Simulation summary

In5CP3N (Cm) by vdW-DF-cx (remark: doubtful: it includes the strain energy of another functional's geometry) → mixing energy relative to In5CN4 and In5CP4 in the I4/m structure 64.08 meV per atom